Computed values

- Cd3 S2 Se1 in Cm, -2.25% equibiaxial strain in (100), other strain components zero: DFT (LDA) calculated smallest direct gap 0.740 eV
- Ni1 Pd1 in R-3m: DFT-r2SCAN calculated band gap 0.00 eV
- Cu1 Mg2 in Fddd, [010] axis strained uniaxially by +2%: DFT-PBEsol density of states within about 0.4 eV of the Fermi level 0.346 states/eV per atom, energy relative to the unstrained cell 1.775 meV/atom, uniaxial stress, positive in tension 1.695 GPa
- Ag1 H1 O7 P2 Zn1 in P-1: DFT-PBE calculated smallest direct gap 2.705 eV
- rhombohedral Sb, [1-100] axis strained uniaxially by -0.75%: DFT-PBE energy relative to the unstrained cell 0.358 meV/atom, uniaxial stress, positive in tension -0.460 GPa
- Al2 Ga1 P3 in P3m1: DFT (LDA) volume 19.9 Å³ per atom
- Cs1 La1 S2 in R-3m, +3% equibiaxial strain in (0001): PET-OMAD-S (machine-learned potential) energy relative to the unstrained cell 11.54 meV/atom, mean in-plane stress, positive in tension 1.852 GPa
- HfZrNbS6 in P3m1: PBE+D3(BJ) lattice constant a 3.521 Å, lattice constant c 17.17 Å, density 4.999 g/cm³, mean distance to the nearest neighbour 2.520 Å